Crystal, Case, Method, Result
"OH/H-terminated GaN(10-10) (one OH on each surface Ga, one H on each surface N)", "band of the Ga-O stretch of OH bonded to Ga (mixed with the antisymmetric Ga-N stretch of NH bonded to three Ga; 6 modes per cell), 1.0 nm² per periodic cell", rev-vdW-DF2, mean length of the stretching bonds 1.843 Å
"bare CoSi2(111), ending in a Si-Co-Si trilayer", "ordered monolayer of the thiol C4H10S (R-SH → RS* + ½ H2, R = butyl), 3.28 molecules per nm², 2 per cell", rev-vdW-DF2, number of gauche bonds in the tails 0 per cell; mean number of bonds to the surface 2 per molecule; mean bond length from the molecule's S to the surface's Si 2.21 Å; mean bond length from the molecule's S to the surface's Co 2.33 Å